First-principles data

Calculations on Ti3Pt4Bi4 [I-42m] with SCAN0 yield a calculated smallest direct gap of 2.288 eV.
Calculations on Cs4AuH3 [Pmm2] with HSE06 yield a calculated band gap of 2.48 eV.
With r2SCAN, we obtain for TiVMo2O6 [R3] (+1% uniaxial strain along [0001]) a volume of 10.5 Å³/atom.
With r²SCAN+D4, we obtain for C22H12S2 [P21] (pressurized to 6 GPa) a mean electron effective mass of 1.36 m_e.
With SevenNet-0+D3(BJ) (machine-learned potential), we obtain for Sr2NiSO6 [I4/m] (remark: doubtful) a shear modulus (Hill average) of 81.59 GPa, a Young's modulus (Hill average) of 205.8 GPa, a Poisson's ratio (Hill average) of 0.261, a longitudinal speed of sound in a polycrystal of 6.752 km/s, a transverse speed of sound in a polycrystal of 3.839 km/s and an elastic Debye temperature of 573.8 K.
Calculations on C5H6N2O5 [P-1] (pressurized to 2 GPa) with HSE06+D3 yield a calculated band gap of 3.52 eV.
With HSE06, we obtain for NiCO5 [P1] (spins up-up-down-down) a largest spin moment on one atom of 1.617 μB and an energy relative to the parallel start of 0.223 meV per Ni atom.
With PBEsol, we obtain for BaSrIrMg [R3m] ((0001)-plane biaxial strain: +1.2%) (remark: doubtful) a mean Fermi velocity of 3.401 10⁵ m/s.